Simulation summary

* La₄Ni₃Cu in Pmm2: r²SCAN 5d-projected electron count per La site in the occupied bands 2.4, centroid of the occupied La 5d PDOS (E_F = 0) -1.90 eV, 4f-projected electron count per La site in the occupied bands 0.2, centroid of the occupied La 4f PDOS (E_F = 0) -1.54 eV, 3d-projected electron count per Ni site in the occupied bands 8.9, centroid of the occupied Ni 3d PDOS (E_F = 0) -1.78 eV
* (N₂H₅)(H₂PO₄) in P2₁2₁2₁: r²SCAN+rVV10 3p-projected electron count per P site in the occupied bands 1.1, occupied P 3p band center relative to the valence band maximum -5.01 eV, 2p-projected electron count per O site in the occupied bands 5.0, occupied O 2p band center relative to the valence band maximum -2.75 eV, 2p-projected electron count per N site in the occupied bands 3.8, occupied N 2p band center relative to the valence band maximum -5.37 eV
* Ti₂Sn in I4/mmm: r²SCAN 3d-projected electron count per Ti site in the occupied bands 3.0, centroid of the occupied Ti 3d PDOS (E_F = 0) -1.38 eV, 5s-projected electron count per Sn site in the occupied bands 1.4, centroid of the occupied Sn 5s PDOS (E_F = 0) -8.15 eV, 5p-projected electron count per Sn site in the occupied bands 3.1, centroid of the occupied Sn 5p PDOS (E_F = 0) -3.17 eV
* Rb₃NaCe₂Se₆ in C2/m: r²SCAN+rVV10 4p-projected electron count per Rb site in the occupied bands 6.0, occupied Rb 4p band center relative to the valence band maximum -10.06 eV, 5d-projected electron count per Ce site in the occupied bands 2.1, 4f-projected electron count per Ce site in the occupied bands 1.0, occupied Ce 4f band center relative to the valence band maximum -0.35 eV, 4p-projected electron count per Se site in the occupied bands 4.8
* Na₃Tl₂InI₆ in C2/m: r²SCAN+rVV10 5p-projected electron count per I site in the occupied bands 5.5, occupied I 5p band center relative to the valence band maximum -2.07 eV
* CsLiAc₂S₄ in Cmcm: r²SCAN+rVV10 5p-projected electron count per Cs site in the occupied bands 6.0, occupied Cs 5p band center relative to the valence band maximum -7.11 eV, 6d-projected electron count per Ac site in the occupied bands 1.8, 5f-projected electron count per Ac site in the occupied bands 0.5, occupied Ac 5f band center relative to the valence band maximum -1.90 eV, 3p-projected electron count per S site in the occupied bands 4.8
* RbZn₂(BO₃)Cl₂ in R32: r²SCAN 4p-projected electron count per Rb site in the occupied bands 6.0, occupied Rb 4p band center relative to the valence band maximum -8.80 eV, 3d-projected electron count per Zn site in the occupied bands 10, occupied Zn 3d band center relative to the valence band maximum -4.13 eV, 2p-projected electron count per B site in the occupied bands 1.0, occupied B 2p band center relative to the valence band maximum -4.40 eV
* Cr₂Ni₉Ge in P4/mmm: r²SCAN 3d-projected electron count per Cr site in the occupied bands 5.1, centroid of the occupied Cr 3d PDOS (E_F = 0) -2.32 eV, 3d-projected electron count per Ni site in the occupied bands 8.8, centroid of the occupied Ni 3d PDOS (E_F = 0) -2.08 eV, 4s-projected electron count per Ge site in the occupied bands 1.5, centroid of the occupied Ge 4s PDOS (E_F = 0) -9.92 eV
* Y₆SeO₁₂ in R3̄: r²SCAN 4d-projected electron count per Y site in the occupied bands 1.2, occupied Y 4d band center relative to the valence band maximum -2.22 eV, 4p-projected electron count per Se site in the occupied bands 1.5, occupied Se 4p band center relative to the valence band maximum -5.89 eV, 2p-projected electron count per O site in the occupied bands 4.9, occupied O 2p band center relative to the valence band maximum -1.76 eV
* Ag₂Co₂GeO₆ in C2/m: r²SCAN+U 4d-projected electron count per Ag site in the occupied bands 9.9, occupied Ag 4d band center relative to the valence band maximum -2.16 eV, 3d-projected electron count per Co site in the occupied bands 7.2, occupied Co 3d band center relative to the valence band maximum -2.19 eV, 4s-projected electron count per Ge site in the occupied bands 0.6, occupied Ge 4s band center relative to the valence band maximum -7.74 eV
* Ca₃Y in R3̄m: r²SCAN 4d-projected electron count per Y site in the occupied bands 2.1, centroid of the occupied Y 4d PDOS (E_F = 0) -0.60 eV
* AgScS2 in P-3m1: r²SCAN 4d-projected electron count per Ag site in the occupied bands 9.8, occupied Ag 4d band center relative to the valence band maximum -3.19 eV, 3d-projected electron count per Sc site in the occupied bands 1.7, 3p-projected electron count per S site in the occupied bands 4.9, occupied S 3p band center relative to the valence band maximum -2.90 eV
* GeH₂At₂ in C2/m: r²SCAN+rVV10 6p-projected electron count per At site in the occupied bands 5.0, occupied At 6p band center relative to the valence band maximum -1.85 eV
* CaMnN3 in Cmcm: r²SCAN 3d-projected electron count per Mn site in the occupied bands 5.4, centroid of the occupied Mn 3d PDOS (E_F = 0) -3.15 eV, 2p-projected electron count per N site in the occupied bands 3.8, centroid of the occupied N 2p PDOS (E_F = 0) -5.40 eV
* SrPtAs in P-6m2: r²SCAN 5d-projected electron count per Pt site in the occupied bands 9.2, centroid of the occupied Pt 5d PDOS (E_F = 0) -3.08 eV, 4s-projected electron count per As site in the occupied bands 1.7, centroid of the occupied As 4s PDOS (E_F = 0) -11.24 eV, 4p-projected electron count per As site in the occupied bands 4.1, centroid of the occupied As 4p PDOS (E_F = 0) -3.16 eV
* Sr₃Pd₂Sn₃ in C2/m: r²SCAN 4d-projected electron count per Pd site in the occupied bands 9.5, centroid of the occupied Pd 4d PDOS (E_F = 0) -3.18 eV, 5s-projected electron count per Sn site in the occupied bands 1.7, centroid of the occupied Sn 5s PDOS (E_F = 0) -7.13 eV, 5p-projected electron count per Sn site in the occupied bands 3.3, centroid of the occupied Sn 5p PDOS (E_F = 0) -1.92 eV
* AuSnGeAs in R3m: r²SCAN+rVV10 5d-projected electron count per Au site in the occupied bands 9.6, centroid of the occupied Au 5d PDOS (E_F = 0) -5.16 eV, 5s-projected electron count per Sn site in the occupied bands 1.7, centroid of the occupied Sn 5s PDOS (E_F = 0) -7.27 eV, 5p-projected electron count per Sn site in the occupied bands 2.4, centroid of the occupied Sn 5p PDOS (E_F = 0) -3.60 eV
* NiCu₅Zn₆ in Cmmm: r²SCAN 3d-projected electron count per Ni site in the occupied bands 9.1, centroid of the occupied Ni 3d PDOS (E_F = 0) -1.64 eV, 3d-projected electron count per Cu site in the occupied bands 9.8, centroid of the occupied Cu 3d PDOS (E_F = 0) -3.42 eV, 3d-projected electron count per Zn site in the occupied bands 10, centroid of the occupied Zn 3d PDOS (E_F = 0) -7.67 eV
* Y₂Co₁₂P₇ in P6̄: r²SCAN 4d-projected electron count per Y site in the occupied bands 2.5, centroid of the occupied Y 4d PDOS (E_F = 0) -3.62 eV, 3d-projected electron count per Co site in the occupied bands 7.9, centroid of the occupied Co 3d PDOS (E_F = 0) -2.39 eV, 3p-projected electron count per P site in the occupied bands 3.7, centroid of the occupied P 3p PDOS (E_F = 0) -5.49 eV
* C₂₈H₂₆N₄O₄ in P1̄: r²SCAN+rVV10 2p-projected electron count per C site in the occupied bands 2.8, occupied C 2p band center relative to the valence band maximum -4.54 eV, 1s-projected electron count per H site in the occupied bands 0.7, occupied H 1s band center relative to the valence band maximum -5.46 eV, 2p-projected electron count per O site in the occupied bands 4.7, occupied O 2p band center relative to the valence band maximum -3.46 eV
* Ti5NbMn6 in Immm: r²SCAN 3d-projected electron count per Ti site in the occupied bands 2.9, centroid of the occupied Ti 3d PDOS (E_F = 0) -1.76 eV, 4d-projected electron count per Nb site in the occupied bands 4.4, centroid of the occupied Nb 4d PDOS (E_F = 0) -2.51 eV, 3d-projected electron count per Mn site in the occupied bands 5.9, centroid of the occupied Mn 3d PDOS (E_F = 0) -1.81 eV
* C₁₂H₂₈Cl₂CuN₄O₂ in P1̄: r²SCAN+rVV10 2p-projected electron count per N site in the occupied bands 3.7, occupied N 2p band center relative to the valence band maximum -5.47 eV, 1s-projected electron count per H site in the occupied bands 0.7, occupied H 1s band center relative to the valence band maximum -5.87 eV, 3d-projected electron count per Cu site in the occupied bands 9.3, occupied Cu 3d band center relative to the valence band maximum -2.29 eV
* BaIr₁₂B₆ in R3̄m: r²SCAN 5p-projected electron count per Ba site in the occupied bands 6.0, centroid of the occupied Ba 5p PDOS (E_F = 0) -12.73 eV, 5d-projected electron count per Ir site in the occupied bands 7.8, centroid of the occupied Ir 5d PDOS (E_F = 0) -3.80 eV, 2p-projected electron count per B site in the occupied bands 2.6, centroid of the occupied B 2p PDOS (E_F = 0) -5.37 eV
* KCuSeBr₆ in C2: r²SCAN+rVV10 3p-projected electron count per K site in the occupied bands 6.0, occupied K 3p band center relative to the valence band maximum -13.10 eV, 3d-projected electron count per Cu site in the occupied bands 9.7, occupied Cu 3d band center relative to the valence band maximum -0.90 eV, 4p-projected electron count per Se site in the occupied bands 3.3, 4p-projected electron count per Br site in the occupied bands 5.4